Compound & Space group & Case & Functional & Remark & Result \\
\hline
Ca1 H1 In1 Si1 & No. 156 & - & optB88-vdW & - & CBM effective mass 0.27 m0 \\
Bi1 Sn1 Te3 & No. 148 & - & HSE06+D3(BJ) & - & calculated E$_g$ (direct) 0.458 eV; direction-averaged hole mass m$_h$ (harmonic mean) 0.189 m0; arithmetic mean of the Voigt and Reuss shear moduli 18.48 GPa; aggregate Young's modulus Y (VRH) 46.44 GPa; elastic constant C$_{11}$ 66.77 GPa; elastic constant C$_{12}$ 18.27 GPa \\
O2 Pd1 Rb2 & No. 36 & - & MACE-MPA-0 (machine-learned potential) & - & formation energy -1.05 eV/atom \\
Sr2AlNbO6 & Fm-3m & - & DFT (PBEsol) & - & median optical transition energy E$_{med}$ 8.290 eV \\
ordered In$_{0.25}$Al$_{0.75}$P & No. 38 & - & HISS & - & calculated band gap 2.36 eV \\
Ga1 Ir3 V2 & No. 123 & - & DFT (PBEsol) & - & elastic constant C$_{33}$ 387.2 GPa; elastic constant C$_{44}$ 137.5 GPa; polarization-averaged intraband plasma energy 5.837 eV; ω$_p$ (basal plane) 6.169 eV; Drude plasma energy ħω_p along the c axis 5.111 eV; (ρλ)_avg over directions 7.744 10⁻¹⁶ Ω m² \\
Al1 W1 & No. 123 & on the lattice of TiAl & SevenNet-0 (machine-learned potential) & without LO-TO splitting & highest Γ-point phonon frequency 252 cm⁻¹ \\
CaSc2In3 & P2/m & - & PET-OMAD-S (machine-learned potential) & - & highest Gamma-point phonon wavenumber of the calculated cell 226.8 cm⁻¹ \\
Ag1 O4 Sc1 Sn1 & No. 82 & - & MS1 & - & formation energy -1.79 eV/atom \\
Ni4 Pt1 & No. 87 & - & PBEsol+SOC & - & D(E) averaged from about 0.4 eV below to about 0.4 eV above E$_F$ 1.526 states/eV per atom; maximum local spin moment 0.631 μB; max. abs. orbital moment on a single atom 0.108 μB \\
Li2TlPO4 & I-42m & - & HSE06 hybrid DFT & - & calculated band gap 4.54 eV \\
HfZrC & P3m1 & - & HSE06 hybrid DFT & - & volume per atom 16.9 Å³/atom \\